trigonal LuScO3 (P3m1, trigonal) | GGA-PBE | electron effective mass 1.04 electron masses
trigonal ordered Ta0.5Nb0.5STe (P3m1, trigonal) | r²SCAN+D3(BJ) | density of states within about 0.2 eV of the Fermi level 1.005 states/eV per atom
cubic TlLa3 (Pm-3m, cubic), biaxially strained by +1.5% in the (001) plane | r²SCAN+D3(BJ) | density of states within about 0.2 eV of the Fermi level 1.369 states/eV per atom | energy relative to the unstrained cell 2.023 meV/atom | mean in-plane stress, positive in tension 0.748 GPa
cubic perovskite NbBaO3 | PET-OMAD-S (machine-learned potential) | longitudinal speed of sound in a polycrystal 6.636 km/s | transverse speed of sound in a polycrystal 3.661 km/s | elastic Debye temperature 509.1 K
MnRu4 (R-3m), on the lattice of MnFe4 | GGA-PBEsol | density of states within about 0.2 eV of the Fermi level 0.800 states/eV per atom
monoclinic Na2H2OSe (Pm, monoclinic) | GGA-PBE (remark: doubtful) | hole mass (harmonic mean over directions) 0.953 m_e
orthorhombic CrBaSTe (Pmm2, orthorhombic) | GGA-PBE | calculated band gap 0.00 eV
PbSnBi2 (P3m1) | GGA-PBE | volume 38.6 Å³ per atom